Computed values

LDA run on Ag5NiSn2 in Pmm2 finished: softest optical mode frequency at q = 0 (negative if unstable) = 46.86 cm-1